compound & space group & system & method & remark & result & measured \\
\hline
LaRuAsO & P4/nmm & (100) surface, 4.1 Å film & hybrid DFT (HSE06) & - & ionization potential (IP) 4.3 eV & - \\
HgZn2SSe2 & I-4m2 & neutral Hg-on-Se antisite, 30-atom cell, from the pure elements & hybrid DFT (HSE06) & doubtful: it includes the strain energy of another functional's geometry & energy of formation 2.7 eV & - \\
orthorhombic NbFeGe(010) surface & Pnma, #62 & 9.5 Å film & hybrid DFT (HSE06) & - & density of states within about 0.2 eV of the Fermi energy 0.341 states/eV per atom; spin polarization near the Fermi level -21.29 %; maximum atom-resolved spin moment 3.219 μ_B & - \\
tetragonal Ag$_{2}$TlAlS$_{4}$ & I$\bar{4}$, #82 & - & TPSS & - & computed largest gap near E$_{F}$ 1.420 eV; computed energy of the lowest unoccupied state relative to the highest occupied state 0.680 eV & - \\
monoclinic Sc$_{4}$Ni$_{3}$In & C2/m, #12 & - & DFT (LDA) & - & computed energy band gap 0.0 eV & - \\
tetragonal Sr$_{2}$IrNi$_{3}$Sn$_{4}$ & P$\bar{4}$m2, #115 & - & DFT (r2SCAN) & - & density of states within about 0.4 eV of the Fermi energy 0.584 states/eV per atom & - \\
Ge8S3SeTe4 & Cm & Sb substituting for Ge (site 6 of 8), 6.25% Sb & optPBE-vdW & - & computed energy of the lowest unoccupied state relative to the highest occupied state 0.000 eV & - \\
Ga4AlBAs4Sb2 & Cm & - & hybrid DFT (HSE06) & - & computed energy band gap 1.1 eV & - \\
cuprite Cu$_{2}$O & - & ruthenium-for-copper substitution, 1 in 16 & DFT (r2SCAN) & - & energy of substitution 1.9 eV & - \\
chalcopyrite CuAlSe$_{2}$ & - & indium-for-aluminum substitution, 1 in 8 & PET-OMAD-S (machine-learned potential) & - & energy of substitution 0.9 eV & - \\
IrGaGe2 & Cmcm & (110) surface, 7.1 Å film & DFT-PBEsol & - & computed energy band gap 0.0 eV & - \\
cubic Cs$_{2}$TlRuF$_{6}$ & Fm$\bar{3}$m, #225 & - & DFT (r2SCAN) & - & V/N 20 Å3/atom & - \\
orthorhombic Pb$_{3}$O$_{4}$ & Pbam, #55 & indium-for-lead substitution (site 1 of 2), 1 in 12 & SOGGA & - & computed largest gap near E$_{F}$ 0.812 eV; computed energy of the lowest unoccupied state relative to the highest occupied state 0.000 eV & undoped Pb3O4 (red lead, P42/mbc): band gap = 2.25 eV \\
rhombohedral ZnTe & R$\bar{3}$m, #166 & 2D sheet, 3 layers & HISS & - & electron affinity χ 3.7 eV & ZnTe (cubic, F-43m): electron affinity = 3.5 eV \\
rhombohedral TaSe$_{2}$ & R$\bar{3}$m, #166 & 2D sheet, 2 layers & r2SCAN+D3(BJ) & - & mean nearest-neighbor separation 2.591 Å; vertical height h between the lowest and highest atoms 9.678 Å; mean spacing of neighbouring layers 6.412 Å & - \\
cubic Ca$_{4}$Po$_{3}$Te & Pm$\bar{3}$m, #221 & - & hybrid DFT (HSE06) & - & computed energy band gap 2.2 eV & - \\
monoclinic TaSn$_{2}$PtSe$_{8}$ & Pm, #6 & - & r2SCAN+D3(BJ) & - & mean spacing of neighbouring layers 6.078 Å & - \\
tetragonal CoNiAl & I4$_{1}$md, #109 & germanium-for-aluminum substitution (next to 2 Al, 6 Co and 4 Ni), 12.5% Ge & DFT-PBEsol & - & density of states within about 0.4 eV of the Fermi energy 1.111 states/eV per atom; spin polarization near the Fermi level -36.87 %; total magnetic moment per cell 7.067 μ_B; maximum atom-resolved spin moment 0.955 μ_B & - \\
cubic Fr$_{2}$TlAlF$_{6}$(110) surface & Fm$\bar{3}$m, #225 & 6.4 Å film & r2SCAN+D3(BJ) & - & ionization potential (IP) 7.0 eV & - \\
hexagonal Nb$_{4}$GeC$_{2}$Sb(11$\bar{2}$0) surface & P$\bar{6}$m2, #187 & 8.2 Å film & DFT (r2SCAN) & - & work function φ 4.0 eV & - \\
orthorhombic Ru$_{5}$Pt$_{2}$ & Immm, #71 & - & PET-MAD-S 1.6 (machine-learned potential) & - & bulk elastic modulus 265 GPa & - \\
tetragonal LaTa$_{2}$Ru$_{3}$(110) surface & P4/mmm, #123 & 4.4 Å film & DFT (r2SCAN) & - & work function φ 3.8 eV & - \\
tetragonal Ag$_{5}$Ga$_{4}$(110) surface & I4/mmm, #139 & 14.0 Å film & DFT (r2SCAN) & doubtful & density of states within about 0.2 eV of the Fermi energy 0.286 states/eV per atom & - \\
tetragonal SnCuCr$_{4}$Se$_{8}$ & I$\bar{4}$m2, #119 & chlorine-for-selenium substitution (next to 3 Cr and 1 Cu), 1 in 16 & hybrid DFT (HSE06) & - & total magnetic moment per cell 24.81 μ_B; maximum atom-resolved spin moment 3.239 μ_B & - \\
monoclinic Y$_{5}$Ir$_{2}$(001) surface & C2/c, #15 & 3.5 Å film & DFT (LDA) & - & density of states within about 0.2 eV of the Fermi energy 1.095 states/eV per atom & - \\
hexagonal AuCuGa$_{2}$O$_{4}$ & P$\bar{6}$m2, #187 & platinum-for-copper substitution, 1 in 4 & hybrid DFT (HSE06) & - & computed largest gap near E$_{F}$ 0.383 eV; computed energy of the lowest unoccupied state relative to the highest occupied state 0.353 eV; total magnetic moment per cell 1 μ_B; maximum atom-resolved spin moment 0.278 μ_B & - \\
orthorhombic YTeBr & Pmmn, #59 & - & HSE06+D3(BJ) & - & computed largest gap near E$_{F}$ 1.992 eV; computed energy of the lowest unoccupied state relative to the highest occupied state 1.992 eV & - \\
tetragonal TaCoNi(100) surface & I4mm, #107 & 6.2 Å film & DFT-PBEsol & - & γ$_{surf}$ 3.0 J/m2 & - \\
spinel ZnGa2O4 & Fd-3m & Se substituting for Ga, 1 in 8 & DD-r2SCANH & - & computed largest gap near E$_{F}$ 3.314 eV; computed energy of the lowest unoccupied state relative to the highest occupied state 3.314 eV; total magnetic moment per cell 1 μ_B; maximum atom-resolved spin moment 0.379 μ_B & - \\
rhombohedral Au$_{2}$Cu$_{3}$InSn$_{6}$ & R$\bar{3}$, #148 & - & DFT-PBEsol & - & density of states within about 0.4 eV of the Fermi energy 0.382 states/eV per atom & - \\
Mg3Zn3S5Se & Cm & (010) surface, 5.9 Å film & DFT (r2SCAN) & - & electron affinity χ 3.0 eV & - \\
Fe3Co2Ni5 & P3m1 & - & MS-B86bl & doubtful: it includes the strain energy of another functional's geometry & enthalpy of formation 0.0 eV per atom & - \\